Computed values

At the HSE06 level, Ag2Te2S (C2/m) shows a calculated Eg of 0.00 eV.